Computed values

We ran PBEsol on Sc5In2N7 (I4/mmm) (-0.75% biaxial strain in the (001) plane) and found that its lattice constant a is 3.171 Å, its lattice constant c is 32.05 Å, its density is 5.694 g/cm³, its mean distance to the nearest neighbour is 2.229 Å, its shortest distance from In to its first shell of neighbours is 2.242 Å and its longest distance from In to its first shell of neighbours is 2.360 Å.
When trigonal In2B2N3P (P3m1, no. 156) is calculated with PBEsol, the density is 5.551 g/cm³, the mean distance to the nearest neighbour is 1.761 Å, the lattice constant a is 3.220 Å, the lattice constant c is 10.81 Å and the mean distance from the In site to its first shell of neighbours is 2.104 Å.
We ran r2SCAN on LuSc2N3 (Immm) (+1.6% uniaxial strain along [001]) and found that its energy relative to the unstrained cell is 3.372 meV/atom and its uniaxial stress, positive in tension is 5.951 GPa.
When trigonal Mo4Al2CN (P-3m1, no. 164) is calculated with MS2, the density of states within about 0.2 eV of the Fermi level is 0.817 states/eV per atom.
We ran LDA on ZrSiC2 (R3m) and found that its hole mass (harmonic mean over directions) is 0.726 m_e.
We ran PBEsol on monoclinic Ag3Au2InSn2 (Pm, no. 6) (ε_[001] = -2.4%, uniaxial) and found that its density of states within about 0.2 eV of the Fermi level is 0.303 states/eV per atom, its energy relative to the unstrained cell is 0.748 meV/atom and its uniaxial stress, positive in tension is -0.566 GPa.
When rhombohedral InGaNAs (R3m, no. 160) is calculated with PBE (remark: without LO-TO splitting), the top optical phonon is 464 cm⁻¹.
When tetragonal CdSO4 (I-4, no. 82) is calculated with HSE06@PBE, the calculated smallest direct gap is 5.959 eV.